First-principles data

Formula	Symmetry	Case	Theory	Band-gap energy from the r²SCAN meta-GGA corrected only by its own linear-response Hubbard U [eV]
rhombohedral Os2SrO6	R32	element: Os	r2SCAN+U (U by linear response)	1.94